Calculations on substitutional Zr on the Ti site in tetragonal strontium titanium oxide (charge 0, atom: Sr with 12 O at 2.63 to 2.92 Å, 3.4 Å from the defect) with PBEsol ΔSCF on r²SCAN geometries (remark: such values missed their lab check, which had only other elements) yield a Sr 3d core-level shift (CLS) referenced to the ideal bulk crystal of 0.06 eV.